Calculated properties

An oxygen self-interstitial neighboring a carbon dopant on a silicon site in alpha-quartz silica (space group #154) (charge +1, spin 1/2, about C1 symmetry, nucleus: Si with 4 O at 1.61 Å, 3.2 Å from the atom with the most spin) was studied in r²SCAN on HSE06 geometries (remark: the isotropic part lacks core polarization), where its isotropic ²⁹Si hyperfine coupling a equals 0.57 MHz and its axial ²⁹Si hyperfine coupling b (A∥ = a + 2b) equals -0.34 MHz.
Within ωB97M-V//r²SCAN+rVV10, the reaction O-H* + (O)2Hf(NMe2)2* → (O)3Hf(NMe2)* + HNMe2 (later ligand exchange; following O-H* + Hf(NMe2)4 → O-Hf(NMe2)3* + HNMe2 and then O-H* + O-Hf(NMe2)3* → (O)2Hf(NMe2)2* + HNMe2; the grafted Hf is bonded to four O of the surface) on hydroxylated monoclinic HfO2(-111), with 2.3 terminal OH and 2.3 bridging OH per nm² (1.31 nm² cell) (remark: not checked against measurements; may be largely strain; the initial surface has a lower form) is found to have a reaction energy (to the separated products) of 1.88 eV and a reaction energy (to the adsorbed products, before desorption) of 0.05 eV.
Within DFT (r2SCAN), a Ga atom (bonded to 5 O; to 4 O without the defect; 3.85 Å from the defect) at an O vacancy (charge +2; the missing O was bonded to 2 In and 2 Zn; nearest metals Zn at 1.6 Å, Zn at 1.9 Å, In at 2.5 Å, In at 2.6 Å and Ga at 3.0 Å) in amorphous InGaZnO4 generated with a cooling rate of 270 K/ps (remark: such values missed their lab check; a learned potential made the glass; includes a lasting rearrangement of the glass) is found to have a quadrupole coupling C_Q of ⁷¹Ga of -26.0 MHz and a field-gradient asymmetry η of 0.24.
Within harmonic transition-state theory on rev-vdW-DF2, CCCHCCF2* → CCCHCCF* + F* on the Al-terminated θ-CuAl2(001) surface (remark: this method missed its lab check on barriers) is found to have a log10 of the forward rate constant in s⁻¹ (200 °C) of 10.0, a log10 of the forward rate constant in s⁻¹ (300 °C) of 10.5, a log10 of the forward rate constant in s⁻¹ (400 °C) of 10.8 and a log10 of the backward rate constant in s⁻¹ (300 °C, per site at unit coverages) of -7.5.
The reaction Si-C + HF → Si-F + H-C of one molecule with one Si-C bond in amorphous SiCN:H dielectric whose H atomic fraction is 21% (represented by Si46N32C26H28) (scissile bond 1.96 Å, one site picked for a low-lying TS, Si reaction center bound to 1 N and 3 C, departing C bound to 4 Si at 85°, 110° and 132° from the scissile bond) was studied in transition-state theory on r²SCAN+rVV10 (remark: not checked against measurements; the glass is a bond-switching model; this glass's gap and easiest reactions may be those of defects; no tunnelling or back reaction), where its log10 of the rate constant in s⁻¹ (once the molecule is beside the bond, 400 °C) equals 6.1, its log10 of the rate per bond in s⁻¹ (in equilibrium with the gas at 1 bar, 400 °C) equals 4.5, its log10 of the rate constant in s⁻¹ (once the molecule is beside the bond, 900 °C) equals 9.0 and its log10 of the rate per bond in s⁻¹ (in equilibrium with the gas at 1 bar, 900 °C) equals 5.1.
the decomposition of adsorbed MoO(NH3)Cl2 to adsorbed MoOCl2 and NH3 over the Mo/N-terminated (001) surface of β-Mo2N was studied in harmonic transition-state theory on optB88-vdW//rev-vdW-DF2 (remark: the same calculation in rev-vdW-DF2 missed its lab check on barriers), where its log10 of the forward rate constant in s⁻¹ (200 °C) equals 6.1, its log10 of the forward rate constant in s⁻¹ (300 °C) equals 7.2 and its log10 of the forward rate constant in s⁻¹ (400 °C) equals 7.9.
Within HSE06-D3(BJ)//r²SCAN+rVV10, the reaction O-[C6H11]* + Ru(EtCp)2 → O-Ru(EtCp)* + [C6H11]EtCp (Ru(EtCp)2 = bis(ethylcyclopentadienyl)ruthenium) at a full inhibitor layer of 3-hexyne (bound by hexyne + H* → C6H11*; 3.0 per nm²), less one molecule per cell, on hydroxylated m-ZrO2(-111) slab carrying 4.5 bridging OH per nm² (1.33 nm² supercell) (remark: not checked against measurements; from a constrained structure, not a true saddle; the reference layer relaxed to a lower form) is found to have a transition-state energy (relative to the separated reactants) of 2.95 eV and an activation barrier (from the adsorbed state) of 3.75 eV.
the Zn(CH3)2 + Si2H6 → ZnH(CH3) + CH3SiH2SiH3 TS (ligand exchange, gas phase) (on the singlet potential energy surface) was studied in ωB97X-D3(BJ), where its magnitude of the imaginary frequency equals 386 cm-1, its Zn-Si distance (additional bond between the two reactants) equals 2.50 Å, its Zn-Si Mayer bond order (additional bond between the two reactants) equals 0.34 and its total Hirshfeld charge on the first reactant's atoms equals 0.11 e.
The etch step F2(g) → F (on a further Si and a further Si) + F (on a further Si), with the surface's Si-Si parted (the first reaction of F2 near the Si-O back bond of (*O)2(*SiF)SiF; O inserted in two of its back bonds) on silicon (100) surface in the 2×1 reconstruction with one fluorine atom at each end of every dimer (1.18 nm² surface cell) was studied in rev-vdW-DF2//r²SCAN+rVV10 (remark: r2SCAN+rVV10 missed its lab check on barriers; another bond may react more easily; the saddle may be that of another motion), where its activation barrier (from the adsorbed state) equals 0.05 eV, its transition-state energy (relative to the separated reactants) equals -0.09 eV, its reverse barrier equals 5.58 eV and its overall barrier (largest rise from any state to a later one) equals 0.05 eV.
Within DD-PBE0 on r²SCAN geometries, an additional potassium atom in an a-C:H matrix with 36 atomic percent hydrogen (most stable site in each amorphous cell, cell-averaged) (remark: not checked against measurements; the glass is a bond-switching model; charge or spin leaves the guest in some cells) is found to have a transition level above valence band (+1/0) of 2.66 eV.
the gas-phase reaction SiH2(CH3)2 → Si(CH3)2 + H2 was studied in r²SCAN-D4//PBE0-D3(BJ) (remark: not checked against measurements), where its reaction enthalpy at 298 K equals 246.0 kJ/mol.
Within harmonic transition-state theory on rev-vdW-DF2, the reaction CN* → C* + N* on Si-terminated Mo5Si3(110) (remark: this method missed its lab check on barriers) is found to have a log10 of the forward rate constant in s⁻¹ (200 °C) of -8.2, a log10 of the forward rate constant in s⁻¹ (300 °C) of -4.6, a log10 of the forward rate constant in s⁻¹ (400 °C) of -2.0 and a log10 of the backward rate constant in s⁻¹ (300 °C, per site at unit coverages) of -3.2.
oxygen vacancy in amorphous In–Ga–Zn–O (In:Ga:Zn = 1:1:4) (model 3 (156 atoms/cell)) was studied in DD-PBE0 + transition-state theory with r²SCAN prefactors (remark: a learned potential made the glass; not checked against measurements; the highest saddle's energy is only estimated), where its activation energy of the defect's diffusivity (charge +2, 100 to 400 °C) equals 1.43 eV and its log10 of the diffusivity's Arrhenius prefactor in cm²/s (charge +2, 100 to 400 °C) equals -1.6.
Within RPBE//r²SCAN+rVV10, the removal of one surface atom as AlF3(g) on initially bare AlN(10-10), after adsorbing 9.7 HF per nm² (0.93 nm² cell) (remark: not checked against measurements; a rebuilt layer, which a real surface needn't reach; an upper bound) is found to have a removal energy (at the easiest site found, with any ligands taken from the surface) of 1.73 eV.
Within DFT (r2SCAN), an In atom (bonded to 5 O; 2.57 Å from the defect) at interstitial H (charge -1; as a hydroxyl; nearest metals Zn at 2.4 Å, Zn at 2.4 Å, In at 2.5 Å, In at 2.6 Å and Zn at 3.4 Å) in a-In-Zn-O (cation ratio In:Zn = 1:3) (remark: such values missed their lab check, which had only other elements; a learned potential made the glass; it may ionize in a larger cell; metals trap two of the electrons, and in HSE06 such forms are almost never as stable as charge +1) is found to have a quadrupole coupling C_Q of ¹¹⁵In of 275 MHz and a field-gradient asymmetry η of 0.29.
the gas-phase reaction BiH2(NEtMe) → BiH2(NHMe) + C2H4 was studied in transition-state theory on ωB97M-V//PBE0-D3(BJ) (remark: not checked against measurements), where its log10 of the high-pressure rate constant in s⁻¹ (200 °C) equals -15.0, its log10 of the high-pressure rate constant in s⁻¹ (300 °C) equals -10.1 and its log10 of the high-pressure rate constant in s⁻¹ (400 °C) equals -6.6.